First-principles data

| Crystal | Space group | System | Functional | Remark | Result |
|---|---|---|---|---|---|
| rhombohedral Hf2IrAl3 | R-3m | neutral Vac(Ir) defect, 24-atom simulation cell | SCAN | - | density of states N(E) averaged over approximately E_F ± 0.4 eV 0.663 states/eV per atom |
| tetragonal Ca4SnP | P4/mmm | (1 0 1) surface plane, slab thickness = 12.3 Å | LDA | doubtful: it includes the strain energy of another functional's geometry | γ_surf 0.6 J m⁻² |
| tetragonal YZrBi | I4/mmm | (1 0 0) surface plane, slab thickness = 6.4 Å | r2SCAN+SOC | - | electron work function 3.4 eV |
| Sc4FeGa | - | slab model of the (010) surface, approximately 12 Å thick, indexed in the ordered unit cell, with Hf on the outermost Sc sites | PBEsol | - | electron work function 3.7 eV |
| orthorhombic germanium dioxide | Pnma | (1 0 0) surface plane, slab thickness = 7.2 Å | PBEsol | - | CBM depth below vacuum 4.4 eV |
| tetragonal FeIr3Ga2 | P4/mmm | (1 0 1) surface plane, slab thickness = 5.7 Å | r2SCAN | - | density of states N(E) averaged over approximately E_F ± 0.2 eV 0.460 states/eV per atom; spin polarization near E_F 0.29 %; largest atomic spin magnetic moment 3.350 μ_B |
| tetragonal YAlN2 | P-4m2 | neutral Vac(Y) defect, 32-atom host supercell, chemical potentials taken from the elemental phases | PBEsol | - | energy of formation 7.3 eV |
| hexagonal Mg4Zn3 | P63/m | (10-11) surface plane, slab thickness = 7.7 Å | r2SCAN | - | electron work function 3.4 eV |
| tetragonal CaCu4Zn2 | I4/mmm | (1 0 1) surface plane, slab thickness = 7.8 Å | HSE06 | doubtful: it includes the strain energy of another functional's geometry | γ_surf 1.2 J m⁻² |
| monoclinic InAl3GaP3As2 | Cm | - | r2SCAN | - | enthalpy of formation -0.6 eV/atom |
| monoclinic HgZn2SSe2 | Cm | neutral Vac(S) defect, 36-atom host supercell, chemical potentials taken from the elemental phases | r2SCAN+D3(BJ) | - | energy of formation 2.5 eV |
| monoclinic Zr2NiCu | P21/m | (0 0 1) surface plane, slab thickness = 5.9 Å | r2SCAN | - | density of states N(E) averaged over approximately E_F ± 0.2 eV 1.010 states/eV per atom |
| orthorhombic TiNb5Mo6 | Immm | (0 0 1) surface plane, slab thickness = 20.3 Å | HSE06 | - | electron work function 4.7 eV |
| trigonal Pt5SSe4Te5 | P3m1 | neutral Vac(Se) defect (site 2 of 4), 45-atom simulation cell | HISS | - | density of states N(E) averaged over approximately E_F ± 0.4 eV 0.200 states/eV per atom |
| hexagonal Ba2Al | P-62m | (10-10) surface plane, slab thickness = 7.6 Å | r2SCAN | - | electron work function 2.1 eV |
| tetragonal MgHfIr2 | P4/mmm | (1 1 0) surface plane, slab thickness = 11.4 Å | PET-MAD-S 1.6 (machine-learned potential) | - | γ_surf 2.2 J m⁻² |
| rhombohedral RbTlI2 | R-3m | Pb(Tl) defect, substitution level 1/7 | r2SCAN | - | total spin magnetic moment of the cell 1 μ_B; largest atomic spin magnetic moment 0.504 μ_B |
| rhombohedral Au2AgSn4 | R-3m | (10-11) surface plane, slab thickness = 11.6 Å | PBEsol | - | γ_surf 0.6 J m⁻² |
| Zr3Ti2Pt3 | P63/mcm | neutral Pt-on-Zr antisite, 32-atom cell, from the pure elements | PBEsol | - | energy of formation 0.2 eV |
| tetragonal TaMo | P4/nmm | (1 0 0) surface plane, slab thickness = 6.4 Å | HSE12s | - | calculated VBM–CBM gap 0.0 eV |
| rhombohedral Ta2AlC | R3m | (11-20) surface plane, slab thickness = 9.2 Å | r2SCAN+D3(BJ)-ATM+SOC | - | density of states N(E) averaged over approximately E_F ± 0.2 eV 0.429 states/eV per atom |
| orthorhombic Ge5Si2C | Cmm2 | neutral Ge(i) defect, 32-atom simulation cell | LDA | - | density of states N(E) averaged over approximately E_F ± 0.4 eV 0.230 states/eV per atom |
| orthorhombic ordered Sn0.25Ge0.125Si0.625 | Cmm2 | neutral Vac(Ge) defect, 32-atom simulation cell | r2SCAN | - | average nearest-neighbor outward relaxation at the defect site -0.163 Å; maximum host-atom displacement Δr_max 0.473 Å |
| hexagonal Zr2NiZn3 | P63/mmc | Ta(Zr) defect, substitution level 1/12 | r2SCAN+SOC | - | energy of substitution 0.9 eV |
| CsRbO | R3m | (11-20) surface, 4.1 Å film | HSE06 | - | CBM depth below vacuum 1.0 eV |
| hexagonal Sc6CuTe2 | P-62m | S(Te) defect, substitution level 1/6 | HSE06 | - | energy of substitution -0.2 eV |
| Sc5PdGa4 | P4/mmm | (110) surface, 4.7 Å film | r2SCAN | - | density of states N(E) averaged over approximately E_F ± 0.2 eV 1.122 states/eV per atom |
| tetragonal neptunium | P4/nmm | (1 0 0) surface plane, slab thickness = 4.6 Å | r2SCAN | - | average nearest-neighbor distance 2.369 Å; slab thickness d between the centres of the outermost atoms 2.385 Å; minimum nearest-neighbour distance 2.369 Å |
| monoclinic Ba2SrAu3O6 | C2/m | - | WC | - | atomic volume 21 Å^3/atom |
| monoclinic TiNi2Si6 | C2/m | - | r2SCAN | - | density of states N(E) averaged over approximately E_F ± 0.4 eV 0.388 states/eV per atom |
| tetragonal MgIn2Bi | P4/mmm | Tl(In) defect, substitution level 1/16 | LDA | - | density of states N(E) averaged over approximately E_F ± 0.4 eV 0.419 states/eV per atom |
| orthorhombic Rb4Ag2PAs | Amm2 | - | HLE16 | - | electron effective mass m* 0.36 m0 |